Calculations on amorphous 66.7In2O3·33.3WO3 with r²SCAN+rVV10 (remark: a learned potential made the glass; this method failed its lab check; its conductivities tend to be low) yield a Allen-Feldman thermal conductivity (600 K) of 0.737 W/(m K).